We ran RPBE on NH₃ on the bare nickel (111) surface (molecularly adsorbed at 1.20 per nm²) and found that its min. d(N–Ni), adsorbate N to surface Ni is 2.07 angstrom.

When NO adsorbed on Ni-terminated δ-Ni₂Si(100) (axes b < a < c) is calculated with rev-vdW-DF2, the minimum bond length from adsorbed-species nitrogen to surface nickel is 1.67 angstrom and the N-O bond length of the adsorbed species is 1.16 angstrom.

When Ti(NMe2)4 adsorbed on bare NiSi(010), in the setting Pnma, whose b is the shortest axis (coverage 0.44 per nm², intact) is calculated with rev-vdW-DF2 (remark: the thin slab distorts; the surface is metastable, as it has a lower form), the min. d(N–Ni), adsorbate N to surface Ni is 2.04 angstrom.

When a single N atom bound to the Al/Ni-terminated NiAl(110) slab already bearing 10.7 O adatoms per nm² (in-plane cell area 0.94 nm²) is calculated with rev-vdW-DF2 (remark: the surface itself rearranges), the minimum bond length from adsorbed-species nitrogen to surface nickel is 1.88 angstrom and the minimum bond length from adsorbed-species nitrogen to surface aluminum is 1.88 angstrom.